Computed values

Within BEEF-vdW, copper indium ditelluride (space group Pmn21) is found to have a DOS near EF (about ±0.4 eV) of 0.118 states/eV per atom.
Within r2SCAN meta-GGA, substitutional Sn on the Bi site in BiCu2LaO2Te2 (space group P4mm) (1 in 4) is found to have a cell length a of 4.108 angstrom, a lattice parameter c of 9.629 angstrom, an average distance from the impurity site to the 4 nearest atoms of 2.388 angstrom and a change in cell volume per atom of 1.284 %.